Task: estimate the r2SCAN result for an O atom (bonded to 1 In and 2 Ga at 1.79 to 2.25 Å) in a-InGaZnO4 (cooling rate 3 K/ps) (pristine, quenched model 3) (remark: such values missed their lab check; a learned potential made the glass).
Answer: electric quadrupole coupling constant C_Q of the O-17 nucleus 4.95 MHz and quadrupolar asymmetry 0.80

Task: estimate the HSE06 on r²SCAN geometries result for an O atom (bonded to 1 In, 1 Ga and 1 Zn at 1.89 to 2.08 Å) in amorphous In-Ga-Zn oxide (In:Ga:Zn = 4:2:3) (defect-free, quenched sample 1) (remark: such values missed their lab check; a learned potential made the glass).
Answer: electric quadrupole coupling constant C_Q of the O-17 nucleus -2.30 MHz

Task: estimate the LAK on r²SCAN geometries result for an O atom (bonded to 3 In and 1 Ga; 2.87 Å from the defect) at interstitial H (charge -1; as a hydroxyl; nearest metals Ga at 2.4 Å, Ga at 2.5 Å, Ga at 2.5 Å, Ga at 2.8 Å and In at 2.9 Å) in amorphous InGaO_x (In/Ga = 1/1) (remark: such values missed their lab check; a learned potential made the glass; it may ionize in a larger cell; metals trap two of the electrons, and in HSE06 such forms are almost never as stable as charge +1; includes a lasting rearrangement of the glass).
Answer: electric quadrupole coupling constant C_Q of the O-17 nucleus -2.70 MHz

Task: estimate the r2SCAN result for an O atom (bonded to 3 Ga at 1.87 to 1.90 Å) in a-In–Ga–Zn–O with cation ratio In:Ga:Zn = 1:3:2 (pristine, quenched model 7) (remark: such values missed their lab check; a learned potential made the glass).
Answer: electric quadrupole coupling constant C_Q of the O-17 nucleus 6.26 MHz and quadrupolar asymmetry 0.12

Task: estimate the LAK on r²SCAN geometries result for an O atom (bonded to 4 In; 2.39 Å from the defect) at an O vacancy (charge +2; the missing O was bonded to 4 In; nearest metals In at 2.1 Å, In at 2.4 Å, In at 2.6 Å, In at 2.6 Å and Zn at 3.4 Å) in a-In–Ga–Zn–O with cation ratio In:Ga:Zn = 10:1:1 (remark: such values missed their lab check; a learned potential made the glass).
Answer: electric quadrupole coupling constant C_Q of the O-17 nucleus 2.12 MHz

Q: What does r2SCAN give for an O atom (bonded to 3 In and 1 Zn at 2.15 to 2.34 Å) in a-In–Ga–Zn–O with cation ratio In:Ga:Zn = 5:1:6 (pristine, quenched model 1) (remark: such values missed their lab check; a learned potential made the glass)?
A: The electric quadrupole coupling constant C_Q of the O-17 nucleus is -2.10 MHz and the quadrupolar asymmetry is 0.68.

Task: estimate the r2SCAN result for an O atom (bonded to 4 In; 3.23 Å from the defect) at interstitial H (charge -1; as H on metal; nearest metals In at 1.7 Å, In at 2.0 Å, In at 3.0 Å, In at 3.1 Å and In at 3.1 Å) in glassy In2O3 (remark: such values missed their lab check; a learned potential made the glass; usually not the lowest form at this charge; includes a lasting rearrangement of the glass).
Answer: electric quadrupole coupling constant C_Q of the O-17 nucleus 1.90 MHz and quadrupolar asymmetry 0.62

Task: estimate the HSE06 on r²SCAN geometries result for an O atom (bonded to 4 In; 2.71 Å from the defect) at an O vacancy (charge 0; the missing O was bonded to 4 In; nearest metals In at 1.8 Å, In at 2.2 Å, In at 2.3 Å, In at 2.5 Å and In at 3.7 Å) in a-In–Ga–Zn–O with cation ratio In:Ga:Zn = 5:1:3 (remark: such values missed their lab check; a learned potential made the glass).
Answer: electric quadrupole coupling constant C_Q of the O-17 nucleus 3.08 MHz

Task: estimate the r2SCAN result for an O atom (bonded to 1 Ga and 2 Zn; 3.63 Å from the defect) at interstitial H (charge -1; as H on metal; nearest metals Ga at 1.7 Å, Ga at 1.7 Å, Ga at 2.8 Å, Ga at 3.1 Å and Zn at 3.3 Å) in a-In–Ga–Zn–O with cation ratio In:Ga:Zn = 2:1:1 (remark: such values missed their lab check; a learned potential made the glass; usually not the lowest form at this charge).
Answer: electric quadrupole coupling constant C_Q of the O-17 nucleus 5.55 MHz and quadrupolar asymmetry 0.52

Q: What does r2SCAN give for an O atom (bonded to 3 Ga; to 4 Ga without the defect; 1.69 Å from the defect) at an O vacancy (charge +2; the missing O was bonded to 3 Ga; nearest metals Ga at 1.7 Å, Ga at 2.0 Å, Ga at 2.0 Å, Ga at 3.0 Å and Ga at 3.5 Å) in glassy Ga2O3 (remark: such values missed their lab check; a learned potential made the glass; includes a lasting rearrangement of the glass)?
A: The electric quadrupole coupling constant C_Q of the O-17 nucleus is 5.79 MHz and the quadrupolar asymmetry is 0.28.

Task: estimate the LAK on r²SCAN geometries result for an O atom (bonded to 3 In and 1 Ga; 2.89 Å from the defect) at an O vacancy holding one H (charge -1; as H on metal; the missing O was bonded to 2 In, 1 Ga and 1 Zn; nearest metals Ga at 1.9 Å, Zn at 1.9 Å, In at 2.1 Å, In at 2.3 Å and In at 3.7 Å) in a-In–Ga–Zn–O with cation ratio In:Ga:Zn = 3:1:2 (remark: such values missed their lab check; a learned potential made the glass; metals trap two of the electrons, and in HSE06 such forms are almost never as stable as charge +1).
Answer: electric quadrupole coupling constant C_Q of the O-17 nucleus 3.57 MHz

Q: What does HSE06 on r²SCAN geometries give for an O atom (bonded to 4 In; 3.22 Å from the defect) at interstitial H (charge -1; as H on metal; nearest metals Zn at 1.6 Å, In at 1.9 Å, Zn at 2.4 Å, Zn at 2.7 Å and In at 2.8 Å) in amorphous In-Zn oxide (In:Zn = 1:1) (remark: such values missed their lab check; a learned potential made the glass; usually not the lowest form at this charge)?
A: The electric quadrupole coupling constant C_Q of the O-17 nucleus is -3.28 MHz.

Task: estimate the r2SCAN result for an O atom (bonded to 1 In, 1 Ga and 2 Zn; to 1 In, 1 Ga and 1 Zn without the defect; 2.98 Å from the defect) at interstitial H (charge -1; as H on metal; nearest metals Ga at 1.6 Å, Zn at 2.1 Å, Zn at 3.0 Å, In at 3.2 Å and Zn at 3.3 Å) in a-In–Ga–Zn–O with cation ratio In:Ga:Zn = 1:1:2 (remark: such values missed their lab check; a learned potential made the glass; usually not the lowest form at this charge; includes a lasting rearrangement of the glass).
Answer: electric quadrupole coupling constant C_Q of the O-17 nucleus -3.67 MHz and quadrupolar asymmetry 0.30

Q: What does r2SCAN give for an O atom (bonded to 2 In and 2 Ga; 3.71 Å from the defect) at interstitial H (charge +1; as a hydroxyl; nearest metals Ga at 2.4 Å, Ga at 2.4 Å, Ga at 2.7 Å, Ga at 2.8 Å and Ga at 3.0 Å) in amorphous In-Ga oxide (In:Ga = 1:2) (remark: such values missed their lab check; a learned potential made the glass; includes a lasting rearrangement of the glass; the sign means little, as η is near 1)?
A: The electric quadrupole coupling constant C_Q of the O-17 nucleus is 1.96 MHz and the quadrupolar asymmetry is 0.93.

Task: estimate the r2SCAN result for an O atom (bonded to 1 Ga and 2 Zn; 3.28 Å from the defect) at an O vacancy holding two H (charge 0; as two H on metals; the missing O was bonded to 2 Ga and 1 Zn; nearest metals Ga at 1.8 Å, Zn at 2.0 Å, Zn at 2.5 Å, Zn at 2.6 Å and Zn at 3.5 Å) in amorphous Ga-Zn oxide (Ga:Zn = 1:2) (remark: such values missed their lab check; a learned potential made the glass; includes a lasting rearrangement of the glass).
Answer: electric quadrupole coupling constant C_Q of the O-17 nucleus -4.18 MHz and quadrupolar asymmetry 0.83

Task: estimate the r²SCAN with semicore states result for an O atom (bonded to 3 Zn at 1.86 to 1.95 Å) in amorphous InZnO_x (In/Zn = 1/3) (pristine, quenched model 1) (remark: such values missed their lab check; a learned potential made the glass).
Answer: electric quadrupole coupling constant C_Q of the O-17 nucleus 2.87 MHz